Computed values

At the r²SCAN+rVV10 level, the point defect Sb_Pb in YCuPbS₃ in Pnma (substituted fraction x = 1/8) (remark: doubtful: it includes the strain energy of another functional's geometry) shows an energy of substitution of 2.12 eV.
According to PBEsol+D3(BJ), the point defect Ag_Cu (site 2 of 2) in Cu₂I₃ in Cc (substituted fraction x = 1/12) has an electronic DOS in a window of about ±0.4 eV centered on the Fermi energy of 0.922 states/eV per atom.
At the LDA+U+SOC level, LaIrAl₃ in I4mm shows an electronic DOS in a window of about ±0.4 eV centered on the Fermi energy of 0.605 states/eV per atom.
According to optB88-vdW, TaHf₂S₄TeSe in Cm has a volume of 23.3 A^3/atom.
At the r²SCAN+SOC level, the point defect V_Ba (q = 0) (11-fold site) in Ba₂SiSSe₃ in P2₁/m (28-site supercell, all Δμ = 0 relative to the elemental phases) shows a formation energy of 7.31 eV.
According to HSE06, ScSbO₄ in P2₁/c has a cell length a of 5.695 Å, a b-axis length of 4.726 Å, a c lattice constant of 5.644 Å, a crystallographic density Dx of 5.431 g/cm³, an average nearest-neighbor distance of 1.985 Å and an interaxial angle β in the conventional cell of 111.7 degrees.
At the LDA level, MnCo₄ in I4/m (remark: doubtful: it includes the strain energy of another functional's geometry) shows a formation enthalpy of 0.23 eV atom⁻¹.
According to PBEsol, Hf substituting for Ti in TiPd2 in I4/mmm (1 in 9) has an electronic DOS in a window of about ±0.4 eV centered on the Fermi energy of 0.642 states/eV per atom.
According to HSE06, the point defect Ge_As (site 1 of 2) in In₂Ga₂PAs₃ in C2 (substituted fraction x = 1/12) has an energy of substitution of 1.75 eV.
According to PBEsol, Pb₆S₂SeTe₃ in C2/m has a GH of 28.64 GPa, a Young's modulus E in the Hill approximation of 72.26 GPa, a Poisson's ratio (Hill) of 0.262, a longitudinal sound speed in the polycrystalline material of 3.287 km/s and an isotropic aggregate VS of 1.868 km/s.
According to PBEsol, the point defect Sc_Ca in orthorhombic CaVO₃ (substituted fraction x = 1/8) (remark: doubtful: the cells may be in different spin or electronic states, so their differences needn't come from the stated change) has a total magnetic moment per cell of 0.238 Bohr magnetons.
According to r2SCAN, a (010) slab of MgCdS₂ (around 13 angstroms thick, outermost magnesium swapped out for tin) has an IP of 3.99 eV.